Calculated properties

Within r²SCAN, LaPd2Au4 (I4/mmm) is found to have a net magnetic moment of 0.00 μB per atom.

calcium dioxide (C2/c) was studied in r²SCAN, where its bulk modulus equals 103 GPa.

Within r2SCANh, Ag4Ga3Sb(SO4)8 (C2/m) is found to have a volume of 12.9 Å³ per atom.

Within r²SCAN, an interstitial fluorine atom in Fe7Co (Im-3m) (remark: with a doubt in its output) is found to have a binding energy of one added F atom of -0.16 eV.

Within r2SCAN+D4, the (201) surface of BiSbS3 (Pnma) is found to have a surface energy of 0.33 J/m².

Ba3WN4 (Pbca) (ion: Cu, by: interstitial, directions: 1) was studied in a learned potential (on structures that it relaxed and DFT didn't), where its migration barrier for interstitial Cu along the easiest path, by a learned potential equals 1.178 eV.

Ba2HoCl7 (P21/c) was studied in HSE (remark: 4f levels left out), where its calculated band gap equals 6.29 eV.

Cu2CdO4 (I41/a) was studied in the study of doping limits (r2SCAN, against HSE06's band edges), where its n-type doping limit below the conduction-band bottom equals -1.55 eV and its p-type doping limit above the valence-band top equals 0.19 eV.